We ran DFT-r2SCAN on Pd3Ag3Au2 in Pmmm and found that its σ_abs/V for a small spherical nanoparticle in water at λ = 400–700 nm is 22 μm²/μm³ and its σ_abs/V for a small spherical nanoparticle in water at λ = 700–1350 nm is 5.9 μm²/μm³. When HfRhAl in Pnma is calculated with DFT-r2SCAN, the σ_abs/V for a small spherical nanoparticle in water at λ = 400–700 nm is 13 μm²/μm³ and the σ_abs/V for a small spherical nanoparticle in water at λ = 700–1350 nm is 5.0 μm²/μm³. When Y8SiSe4S3 in R-3m is calculated with DFT-r2SCAN, the σ_abs/V for a small spherical nanoparticle in water at λ = 400–700 nm is 32 μm²/μm³ and the σ_abs/V for a small spherical nanoparticle in water at λ = 700–1350 nm is 12 μm²/μm³. When Ca2NiCuGa in Imm2 is calculated with DFT-r2SCAN, the σ_abs/V for a small spherical nanoparticle in water at λ = 400–700 nm is 26 μm²/μm³ and the σ_abs/V for a small spherical nanoparticle in water at λ = 700–1350 nm is 6.1 μm²/μm³.